First-principles data

TiPtAu (I4mm), (110) surface, 11.8 Å film by rVV10 (remark: doubtful: it includes the strain energy of another functional's geometry) -> surface energy 1.56 J/m²